1. cubic yttria, substitutional Mg impurity at the Y site (Mg$_\text{Y}$), 24d Wyckoff site, 6-fold oxygen coordination, average distance 2.28 Å, chemical potentials equal to those of the pure elements: rev-vdW-DF2 with HSE06 band edges (remark: not checked against measurements) defect formation energy with E$_{F}$ halfway between the VBM and CBM 3.69 eV, lowest-formation-energy charge state at midgap -1 e
2. Si$_{44}$N$_{62}$H$_{26}$ supercell representing amorphous SiN:H with 20 at% H, reaction Si-N + H2O → Si-OH + H-N of one molecule with one Si-N bond, one bond chosen as representative, 1.8 Å long, coordination 4 N at the attacked Si and 3 Si at the leaving N, angles to the bond at that N 113° and 140°: r²SCAN+rVV10 (remark: barely checked against measurements; the glass is a bond-switching model; probably about 0.2 eV too low, to judge by coupled cluster on molecules; the attacked bond doesn't fully break) activation energy relative to the molecule's lowest-energy state next to the bond 2.22 eV
3. dehydrated amorphous SiO$_{2}$ with strained, exposed Si sites and 1.4 free OH/nm², C atom (in C6H10; bonded to 2 H and 2 C; one of 2 alike) of reacted 3-hexyne (inserted into a surface Si-O bond), adsorbate coverage of 0.69 per nm²: PBEsol ΔSCF on r²SCAN+rVV10 geometries (remark: its lab check passed, but had no case like this; one small patch, and a learned potential made the glass; the surface is metastable, as it has a lower form; other products may be lower) C 1s XPS peak position on a binding-energy scale zeroed at the adsorbate-free surface's vacuum level and calibrated with one measured line 290.61 eV
4. aq. reaction producing SiF$_{3}$(OGeH$_{3}$) + H$_{2}$O from SiF$_{3}$(GeH$_{3}$) + H$_{2}$O$_{2}$, un-ionized molecules at 1 M in pure water, without explicit solvation: ωB97M-V/SMD//B3LYP-D4 (remark: checked against only a few measurements) ΔG at 25 °C -467.9 kJ/mol, ΔE$_{rxn}$ (electronic) -483.6 kJ/mol
5. gaseous SeCl2⁺, doublet, cation of: selenium dichloride: ωB97X-D3(BJ) ZPE correction 0.074 eV
6. (111)-stacked superlattice of perovskite-structured SrTiO$_{3}$ and BaTiO$_{3}$, 3 and 1 cation planes in turn, stress-free, space group Cm, pseudocubic axes a ≤ b ≤ c: r²SCAN+rVV10 (remark: not checked against measurements; omits the quantum motion that keeps real SrTiO3 non-polar) mean polar displacement Δ_Ti along a 0.052 Å, average Ti polar off-centering along b 0.058 Å, average Ti polar off-centering along c 0.062 Å
7. Mg at the (10-11)[1-210] symmetric tilt grain boundary in hcp Ru, most stable site, one solute atom per 0.66 nm²: r2SCAN d$_{min}$(Mg-Ru) at the Mg solute 2.65 Å, Mg solute charge from Bader analysis 1.60 e, Voronoi polyhedral volume of the Mg solute atom 14.8 Å^3
8. Ge(111), with one H on each top Ge atom, etch step (*Ge)GeF3 + HF(g) → *GeH + GeF4(g) (HF breaking the last Ge-Ge back bond; once the site has reacted with 2 HF), 1.25 nm² cell: HSE06-D3(BJ)//r²SCAN+rVV10 (remark: its k-points omit Γ, so the gap may be too wide) calculated band gap of the thin slab before the reaction step, including surface states 1.85 eV, vacuum-referenced highest occupied eigenvalue of the slab prior to the step -5.63 eV, E$_{LUMO}$ − E$_{vac}$ of the slab before reaction -3.78 eV
9. hexagonal AlN (aluminum nitride) (#186), brittle cleavage along a (10$\bar{1}$0) sheet of As solutes occupying N lattice sites, wurtzite phase, As areal density 1.62 nm⁻², i.e. 1 per 4 in-plane primitive cells, no net charge, cleavage between atomic layers separated by 1.79 Å, mixed Al/N termination on each side: r2SCAN decohesion energy without relaxation at a separation of 0.25 Å beyond the equilibrium interplanar spacing 0.539 J m-2, decohesion energy without relaxation at a separation of 0.45 Å beyond the equilibrium interplanar spacing 1.327 J m-2, decohesion energy without relaxation at a separation of 0.65 Å beyond the equilibrium interplanar spacing 2.139 J m-2, decohesion energy without relaxation at a separation of 0.9 Å beyond the equilibrium interplanar spacing 3.032 J m-2, decohesion energy without relaxation at a separation of 1.4 Å beyond the equilibrium interplanar spacing 4.246 J m-2, decohesion energy without relaxation at a separation of 2.2 Å beyond the equilibrium interplanar spacing 5.055 J m-2
10. α-Ga2O3 (R-3c), interstitial C, in the growth that favours it most, with chemical potentials relative to the elements of 0 eV for C: r²SCAN with HSE06 band edges (remark: a lower state may be missing; not checked against measurements) charge-state +2 formation energy (E$_{F}$ at the VB maximum) -1.30 eV, charge-state 0 formation energy (E$_{F}$ at the VB maximum) 6.77 eV, charge-state -1 formation energy (E$_{F}$ at the VB maximum) 10.79 eV, charge-state -2 formation energy (E$_{F}$ at the VB maximum) 15.39 eV
11. 4H-silicon carbide (#186), substitutional N impurity at the C site adjacent to the H interstitial (N$_\text{C}$–H$_\text{i}$), quasi-cubic C site, spin moment 0 μB in charge state +2 and 1 μB in charge state +1: HSE06 (remark: a lower electronic state was found; it has rearranged away from the named sites; one charge is never the lowest (negative U); the pair isn't bound at some charges; from an extrapolated curve; such values missed their lab check) relaxation energy in charge state +1, from the equilibrium geometry of charge state +2 1.41 eV
12. otherwise clean Si(001)-2×1, with its top layer of Ge, reaction PH* → P* + H* (decomposition of an adsorbed fragment; the group's H moves to a surface Ge atom that is two bonds from its site) bridging the two atoms of one dimer (Ge and Ge), 2.36 nm² cell: r²SCAN+rVV10 (remark: this method missed its lab check on barriers) forward reaction barrier, E$_{a}$,fwd 1.40 eV, reverse activation energy 1.01 eV